Simulation summary

omega-phase Zr | PBE | lowest optical-branch frequency at the BZ center (negative for an imaginary mode): 71.11 1/cm
AgCu2In (space group F-43m) | PET-OMat-S (machine-learned potential) | E_form: 0.1 eV/atom
Fe2CoCu (space group I4/mmm) | WC | net magnetization: 1.6 μB per atom
BeZnSTe (space group Cm), +1.6% biaxial strain in the (001) plane | MACE-MPA-0 (machine-learned potential) | average volume per atom: 22 Å³/atom
NiAl7 (space group I4/mmm), under biaxial strain of +3.6% in the (001) plane | MEAM (force field) | average volume per atom: 16 Å³/atom
Ba2HfZrO6 (space group P4/mmm), fixed Sr2HfZrO6 cell | PBEsol | theoretical E_g: 3.4 eV
Zr2NbWC4 (space group C2/m), uniaxial [100] strain of +2.4% | PBEsol | average volume per atom: 12 Å³/atom
ZrSnO4 (space group Cmmm) | MACE-MPA-0 (machine-learned potential) | average volume per atom: 13 Å³/atom
InGaAlSb3 (space group Cm) | PBE0@PBE | theoretical minimum direct band gap: 1.591 eV
Hf2GeSiO8 (space group I-4) | r²SCAN+rVV10 | theoretical minimum direct band gap: 5.298 eV
BiSbSeTe2 (space group Cm), under biaxial strain of +1% in the (001) plane | PET-MAD-S 1.6+D3(BJ) (machine-learned potential) | average volume per atom: 32 Å³/atom
Ag (space group Fm-3m) | WC+SOC | electronic DOS in a window of about ±0.2 eV centered on the Fermi energy: 0.269 states/eV per atom | ⟨v_F⟩: 13.99 10⁵ m/s
GeSi13 (space group R3m) | PET-OMAD-S (machine-learned potential) | average volume per atom: 20 Å³/atom
wurtz-stannite Li2CdSnS4, under biaxial strain of +1.2% in the (001) plane | PBEsol | static dielectric constant ε_0: 8
Ti4Co7Si6 (space group Im-3m) | LAK | electronic DOS in a window of about ±0.4 eV centered on the Fermi energy: 0.387 states/eV per atom
wurtzite SiGe (space group P63mc) | GFN1-xTB (tight binding) | shear modulus (VRH average): 37.59 GPa | VRH Young's modulus: 96.75 GPa | relative energy vs. the Pmma polymorph: 30.22 meV per atom | Poisson's ratio ν_H in the Hill approximation: 0.287 | empirically estimated Vickers hardness: 5.676 GPa